With optB88-vdW, we obtain for ordered In₀.₅Ga₀.₂₅Al₀.₂₅N in Pmm2, #25 a calculated energy gap of 0.39 eV. With DFT-PBE, we obtain for Ba₃PbMn₄O₁₂ in P3̄m1, #164 (remark: not the ground state; doubtful) a calculated energy gap of 0.65 eV. Calculations on LiSbSe₂ in Cm, #8 with DFT (LDA) (remark: doubtful: the gap is so narrow that the bands may be crossed or inverted) yield a calculated energy gap of 0.05 eV. With rSCAN, we obtain for SbBP₂ in P3m1, #156 (1.5 GPa) a calculated energy gap of 0.00 eV. Calculations on ordered Ba₀.₅Sr₀.₅HfO₃ in P4/mmm, #123 (uniaxially strained by +1% along [001]) with DFT-r2SCAN yield a calculated energy gap of 4.20 eV. With DFT-PBE, we obtain for ZrSiO₄ in P321, #150 a calculated energy gap of 4.67 eV. Experimentally, ZrSiO4 (phase not stated) has a band gap of 6.5 eV. With PBE0@PBE, we obtain for Rb₂Al₂SO₃ in R3̄m, #166 a calculated energy gap of 5.02 eV. With PW91, we obtain for In₂AlNSb₂ in P3m1, #156 (2 GPa) a calculated energy gap of 0.00 eV. With DFT-PBE, we obtain for HfSSe in Cm, #8 a calculated energy gap of 0.16 eV. With B3LYP, we obtain for MgHfO₃ in P4mm, #99 a calculated energy gap of 3.97 eV. Calculations on Nb₂O₅ in Pmmn, #59 with DFT-HSE06 yield a calculated energy gap of 3.59 eV. When Nb2O5 (orthorhombic, Pbam) is measured, the band gap is 3.5 eV. With GW (G₀W₀@PBEsol), we obtain for zinc-blende Si₀.₅Ge₀.₅ in F4̄3m, #216 (3 GPa) a calculated energy gap of 0.92 eV. Experiment gives Si0.5Ge0.5 (alloy, amorphous) an optical gap of 1.43 eV (film, hydrogenated a-Si,Ge:H, about 50 at.% Ge, magnetron sputtered, Tauc plot). Calculations on AgBC in P63/mmc with DFT-PBEsol yield a calculated energy gap of 0.00 eV. Calculations on AuIn2Sn2Sb in R3m (+1.2% biaxial strain in the (0001) plane) with DFT-PBEsol yield a calculated energy gap of 0.00 eV. Calculations on NbSiC₂ in Pm, #6 (biaxially strained by +3.6% in the (001) plane) with DFT-r2SCAN yield a calculated energy gap of 0.00 eV. Calculations on a sheet of CoTiO2Br2 (+2% uniaxial strain in its plane, at right angles to a shortest lattice vector, other dimensions held) with DFT (LDA) yield a calculated energy gap of 0.00 eV.